| compound | system | method | remark | transition level above valence band of amorphous Al2O3 (+1/-1) [eV] |
|---|---|---|---|---|
| missing O atom with H added, near the boundary of amorphous Al2O3 on amorphous SiO2 | d_int = 0.6 Å (in a-Al2O3, from interface #1) | HSE06 | one site in one model; the glass itself may hold the carrier; includes a wider rearrangement of the stack; this method missed its lab check | 4.80 |